Computed values

Formula  Theory  Remark  Bond dissociation energy at 0 K [eV]
gas-phase dissociation AlF3(NHMe2) → AlF3 + HNMe2  PBE0-D3(BJ)//ωB97X-D3(BJ)  not checked against measurements  1.92
gas-phase dissociation Te(OH)(OMe) → Te(OMe) + OH  ωB97M-V//ωB97X-D3(BJ)  not checked against measurements  2.82
gas-phase dissociation Si(SiMe3)F2 → SiF2 + SiMe3  B2GP-PLYP-D3(BJ)//ωB97X-D3(BJ)  not checked against measurements  1.43
dissociation of SbHCl into SbCl and H in the gas phase  PBE0-D3(BJ)//ωB97X-D3(BJ)  not checked against measurements  2.45